Calculations on an O atom (of a hydroxyl; neighbours Ga at 2.01 Å (which has 5 O), Zn at 2.14 Å (4 O), In at 2.33 Å (6 O); H at 0.985 Å; 0.98 Å from the defect) at interstitial H (charge +1; as a hydroxyl; nearest metals Ga at 2.5 Å, Zn at 2.7 Å, In at 2.8 Å, Ga at 3.4 Å and Ga at 3.4 Å) in amorphous oxide with a metal composition of In:Ga:Zn = 1:3:2 (1 eV broadening, energy scale calibrated to ZnO's measured peak) with r2SCAN with half a core hole (remark: such values missed their lab check; a learned potential made the glass) yield an O K-edge absorption onset at a cross section of 0.25 Mb of 533.68 eV, a normalized first moment of the O K-edge XAS spectrum over 528–548 eV of 539.78 eV, an O K-edge XAS peak position (1st of 3 peaks) of 536.0 eV, an O K-edge NEXAFS peak energy (2nd peak out of 3) of 538.3 eV and an E_peak (O K-edge absorption, peak 3 of 3) of 544.5 eV.
With RPBE//r2SCAN+rVV10, we obtain for the etch reaction SnF4(s) + 3 C2H6(g) → SnF(C2H5)3(g) + 3 HF(g) of periodic bulk crystal of SnF₄ [I4/mmm] (remark: only r2SCAN+rVV10 has a lab check's verdict) an overall energy of reaction per atom etched of 2.54 eV.
With G0W0@ωB97X-D3(BJ)//ωB97X-D3(BJ), we obtain for gaseous Al(NEt2) (name: (diethylamido)aluminium) (remark: not checked against measurements) a binding energy of occupied level 14, counted from the highest, with levels of like energy grouped of 24.6 eV and a binding energy of occupied level 15, counted from the highest, with levels of like energy grouped of 27.3 eV.
With rev-vdW-DF2, we obtain for an antiparallel bilayer of GaSe-type AlSe on PtSe2 midway between AbC AccA and AbC BaaB stacking (sites lettered from the bottom, anions in capitals, strained to a common lattice) (remark: not checked against measurements; sensitive to the choice of valence shells) an energy relative to AbC AccA stacking of 16.98 meV per unit cell and a vertical separation between the closest atomic planes of neighboring layers of 3.236 Å.
With HSE06 ΔSCF on r2SCAN+rVV10 geometries, we obtain for a C atom (in C2H5O; bonded to 3 H and C) of reacted Si(OEt)4 (split into C6H15O3Si (on Hf and O) and C2H5O (on Hf)) on bare monoclinic HfO2(001) (coverage 0.95 per nm²) (remark: its lab check passed, but had no case like this; the surface is metastable, as it has a lower form; other products may be lower) an EB(C 1s) (adsorbate-free surface E_vac = 0, calibrated to one experimental line) of 290.54 eV.
Calculations on the ligand transfer F* + SnCl4 → Cl* + SnFCl3, which hands Cl to a top Si atom (originally bonded to 3 O and 1 F) on amorphous-phase SiO₂, θ(F) = 4.1 nm⁻² (1.45 nm² cell) with ωB97M-V//r2SCAN+rVV10 (remark: not checked against measurements; one patch of a glass that a learned potential made; the surface is metastable, as it has a lower form) yield an adsorption energy before reaction (negative if bound) of -0.64 eV, a ΔE_rxn (separated reactants → separated products) of 0.90 eV, a ΔE from separated reactants to adsorbed products, prior to desorption of 0.52 eV and a desorption energy of the product molecule of 0.38 eV.
With BEEF-vdW on rev-vdW-DF2 geometries, we obtain for an ordered monolayer of the amine C18H39N (R-NH2 → RNH2*, R = octadecyl) on bare wurtzite ZnO(10-10) (3.98 molecules per nm², 2 per cell) (remark: this kind of calculation missed its lab check; such changes were mostly too negative) a work function change upon coating (vacuum level shift, no band bending) of -2.42 eV.
Calculations on the (112)[1-10] symmetric tilt grain boundary in C11b MoSi2 (pulled along its normal at 0 K with the lateral lattice held, 42-site bicrystal 4.5 Å across at its narrowest with boundaries 14 Å apart, 450 eV cutoff, strain counted from the clean bicrystal's length, tension positive) with DFT (r2SCAN) (remark: not fully relaxed) yield a normal stress at 10.5% strain of 15.6 GPa and a normal stress at 12% strain of 15.3 GPa.
With ωB97M-V with measured sublimation enthalpies, we obtain for the reaction Pt(MeCp)(CH3)3(g) + 9 N2H4(g) → Pt(s) + 9 HCN(g) + 8 H2(g) + 9 NH3(g) (remark: this method missed its lab check) a ΔH(298 K) of reaction of -1.84 eV.
With ωB97M-V/SMD//B3LYP-D4, we obtain for the aqueous oxidation of the Si-H bond of Si(SiH3)3-H (a cluster model of silicon) by H2O2 (no further explicit waters, etchant at 1 mol/L, one-step oxidation) (remark: this method missed its lab check; a closed shell was kept, though an open one is lower; B3LYP-D4 and ωB97M-V disagree, so the saddle may be misplaced; probably too high, as this functional overestimates saddles with a long O-O bond) a largest free energy barrier at 25 °C measured from the reactants or any preceding minimum of 185.0 kJ mol⁻¹, a lg(k/s⁻¹) per bond from Eyring theory at 25 °C and c(etchant) = 1 mol/L of -19.6 and an Eyring log(k2/M⁻¹ s⁻¹) per bond at 25 °C and infinite dilution of -19.6.
Calculations on a w-Zn₀.₆₇Mg₀.₃₃O(0001) capacitor (Au(111) electrodes, shorted, V = 0) (8 cation planes thick, ordered alloy with zigzag chains of the rarer cation, fcc Au strained to fit the film, abrupt single-domain model) with PBEsol on r2SCAN+rVV10 geometries (remark: the same calculation in HSE06 missed its lab check; an electrode reconstructed; a band edge may be pinned at the Fermi level) yield an n-type Schottky barrier with polarisation pointing away from the interface of 0.75 eV, a conduction-band offset from the electrode Fermi level (P toward the interface) of 0.26 eV, a p-type Schottky barrier with polarisation pointing away from the interface of 0.89 eV and a hole Schottky barrier height with polarization pointing toward the interface of 1.38 eV.
With HSE06 on r2SCAN geometries, we obtain for a Ga atom (neighbours O at 1.83, 1.86, 2.00 and 2.19 Å; H at 1.67 Å; nearest metal Ga at 2.96 Å; 1.67 Å from the defect) at an O vacancy holding one H (charge 0; as H on metal; the missing O was bonded to 2 Ga and 1 Zn; nearest metals Zn at 1.7 Å, Ga at 2.1 Å, Ga at 2.1 Å, Ga at 3.4 Å and Zn at 3.4 Å) in amorphous gallium zinc oxide with an atomic Ga:Zn ratio of 1:2 (remark: not checked against measurements; a learned potential made the glass; it may ionize in a larger cell; this method's Ga and In couplings were 30 to 70% too small in two measured radicals; the isotropic part lacks core polarization; this form is never the stable one in HSE06) an isotropic component of the ⁶⁹Ga hyperfine coupling tensor of 382 MHz, a ⁶⁹Ga principal hyperfine coupling (smallest in magnitude) of 362 MHz, an intermediate-magnitude principal value of the ⁶⁹Ga hyperfine tensor of 363 MHz and a ⁶⁹Ga hyperfine principal value (largest in magnitude) of 419 MHz.
With HSE06 on r2SCAN geometries, we obtain for an In atom (neighbours O at 2.08, 2.12, 2.13, 2.15, 2.22 and 2.25 Å; nearest metal Ga at 2.93 Å; 6.33 Å from the defect) at an O vacancy holding one H (charge 0; as H on metal; the missing O was bonded to 1 In and 2 Ga; nearest metals Ga at 1.8 Å, Ga at 2.2 Å, In at 2.4 Å, In at 3.2 Å and In at 3.7 Å) in a-InGaZnO₄ model prepared by cooling at 3 K/ps (remark: a learned potential made the glass; it may ionize in a larger cell; this form is never the stable one in HSE06) an integrated s spin density within the atom's PAW sphere of 0.005 electrons, a p-orbital spin population in the atom's PAW sphere of 0.001 electrons and a nd↑ − nd↓ in the atom's PAW sphere of 0.000 electrons.
Calculations on Y–O bond cleavage in YCl₂(H₂O)-OY(OH)₂(H₂O) (a cluster model of Y₂O₃) by F⁻ in aqueous solution (3 further explicit waters, etchant at 1 mol/L, a path on which the metal first binds the new group) with PBE0-D3(BJ)/SMD//B3LYP-D4 (remark: this method missed its lab check; the change with temperature is unreliable; the metal has fewer neighbors than in many solids, so may react far more easily than its film; the metal may hold too few waters; ωB97M-V's barriers on metals are below measured ones; forms with a further bridge, which can be much lower, were left out) yield a lg(k/s⁻¹) per bond from Eyring theory at 80 °C and c(etchant) = 1 mol/L of 5.6.
With PW6B95-D3(BJ)//ωB97X-D3(BJ), we obtain for the gas-phase oxidative addition Ru(C2H5)Cp(CO) + PH3 → RuH(C2H5)(PH2)Cp(CO) (remark: the same calculation in ωB97M-V missed its lab check on transition metals' reaction enthalpies) an enthalpy change from reactants to products at 298 K of -30.5 kJ mol⁻¹.
Calculations on the cleavage by aqueous H₃PO₄ of the Ge–N bond in a GeF₃-NH₂ cluster modeling the oxidized surface of germanium nitride (3 further explicit waters, etchant at 1 mol/L, an alternative to the lowest path found, associative path) with ωB97M-V/SMD//B3LYP-D4 (remark: this method missed its lab check; rough, as a constrained structure stands in for a saddle) yield a largest free energy barrier at 25 °C measured from the reactants or any preceding minimum of 90.8 kJ mol⁻¹.
With PBEsol ΔSCF on r2SCAN+rVV10 geometries, we obtain for an O atom (in CH3O3S; bonded to S; accepting an H bond from O) of reacted MeSO3H (split into CH3O3S (on Ti) and H (on O)) on anatase TiO₂(001) hydroxylated to 4.7 terminal OH groups/nm² (coverage 0.78 per nm²) (remark: not checked against measurements; the real surface's full reconstruction is left out; other products may be lower) an O 1s XPS chemical shift from O bound to S in gas-phase methanesulfonic acid (MSA) of -0.80 eV.
With TASK, we obtain for O vacancy close to the GaN(0001)/HfO₂ interface (2.1 Å into the amorphous HfO2 from interface 2, the N face, (000-1), of GaN against HfO2, at a site bonded to 3 Hf) (remark: one site in one model; a lower structure may be missing; the same calculation in HSE06 missed its lab check) a defect effective U parameter centered on charge state +1 of 0.53 eV.
With harmonic transition-state theory on rev-vdW-DF2, we obtain for the step Mo((CH₃)₃CN)2(N(CH₃)₂)2* ⟶ Mo(CH₃C(CH₂)(CH₃)N)((CH₃)₃CN)(N(CH₃)₂)2* + H* over Mo(321) bearing 9.0 × 10¹⁴ NH cm⁻² (1.67 nm² cell) (remark: this method missed its lab check on clean surfaces' barriers; the barrier may be far too high, as the path may not begin at the reactant's lowest pose; the search may have missed a lower arrangement of the layer; any barrier to entering the layer is left out; may be too fast, as any rise to the separated fragments isn't counted) a log10 γ (reaction probability per gas-phase collision with the surface, no blocking by the layer, 300 °C) of -7.8.
Calculations on the gas-phase protolysis Ru(Me-amd)2(CO)2 + HN(CH3)2 → Ru(N(CH3)2)(Me-amd)(CO)2 + HMe-amd (HMe-amd: N,N'-dimethylacetamidine, Me-amd: N,N'-dimethylacetamidinate) with transition-state theory with Eckart tunneling on ωB97M-V//ωB97X-D3(BJ) (ωB97X-V for some structures) (remark: this method missed its lab check on rates; in ωB97M-V at 300 °C it's limited by the products' separation, so only an upper bound; overstated, as the saddle lies below the reactants) yield a log₁₀[k∞(100 °C)/(cm³ molec⁻¹ s⁻¹)] of -24.8, a log₁₀[k∞(200 °C)/(cm³ molec⁻¹ s⁻¹)] of -21.1, a log₁₀[k∞(300 °C)/(cm³ molec⁻¹ s⁻¹)] of -18.7 and a log₁₀[k∞(400 °C)/(cm³ molec⁻¹ s⁻¹)] of -16.9.
Calculations on an O vacancy with added H near the interface of amorphous ZrO2 on amorphous Al2O3 (5.2 Å into the amorphous Al2O3 from interface 1) with hybrid DFT (HSE06) (remark: one site in one model; a metastable level; includes a wider rearrangement of the stack; its depth differs with its charge; this method missed its lab check) yield a (0/-1) charge transition level above the a-ZrO₂ VBM of 4.00 eV.
Calculations on SiMe3Cl adsorbed on Si(100)-(2×1), with one Br on each dimer atom (coverage 0.85 per nm², intact) with r2SCAN+rVV10 yield a deformation energy of the surface of 0.00 eV, a deformation energy of the adsorbate of 0.00 eV, an interaction energy of the strained adsorbate and surface in the distortion/interaction analysis of -0.35 eV and an E_ads,nl (nonlocal dispersion part of the adsorption energy) of -0.24 eV.
Calculations on the reaction AlH(CH3)2* → AlH(CH3)* + CH3* on Al-terminated γ-TiAl(110) precovered with 17.5 Al per nm² (1.37 nm² cell) with optB88-vdW//rev-vdW-DF2 (remark: the same calculation in rev-vdW-DF2 missed its lab check on clean surfaces' barriers; an adsorbed state may be short-lived; the barrier may be far too high, as the top wasn't joined to the reactant; no saddle, as the path falls straight to the products) yield a maximum energy along the proposed reaction path, relative to the adsorbed reactant of 0.52 eV.
Calculations on a vanadium-for-tellurium substitution in paratellurite (O₂Te) with r2SCAN with HSE06 band edges (remark: this method missed its lab check on levels) yield a zero-phonon transition energy for hole capture by the q = 0 defect of 2.23 eV, a reorganization energy for hole capture by the q = 0 defect of 1.06 eV, an average phonon energy for hole capture in charge state 0 of 65 meV, a lower-bound estimate of the Huang–Rhys parameter S for hole trapping in charge state 0 of 16.2, a classical energy barrier for hole capture by multiphonon emission at charge 0 of 0.32 eV and a luminescence band width at 300 K for capture of a hole by the defect with charge 0 of 0.67 eV.